DFT results

[PET-OMat-S (machine-learned potential)] gallium aluminum nitride (Ga5AlN6) (Cm): cell volume per atom = 11.6 Å3/atom
[PET-OMat-S (machine-learned potential)] niobium tungsten iridium oxide (Nb2WIrO8) (Cmm2): cell volume per atom = 12.0 Å3/atom
[GFN1-xTB (tight binding)] indium gallium nitride (In3GaN4) (Pm): cell volume per atom = 16.1 Å3/atom
[DFT (LDA)] cobalt nickel silicide (CoNi2Si6) (Immm), biaxially strained by -2.4% in the (001) plane: cell volume per atom = 12.1 Å3/atom